First-principles data

Task: estimate the r2SCAN result for interstitial hydrogen next to tantalum substituting for hafnium (H$_{i}$–Ta$_{Hf}$) in o-hafnium oxide [Pca2$_1$] (charge 0, C1 symmetry, local vibrational mode: the 2nd highest of 3).
Answer: share of the mode's kinetic energy (on the defect's H) 0.94 and share of the mode's kinetic energy (on an O 2.09 Å from the defect's H) 0.03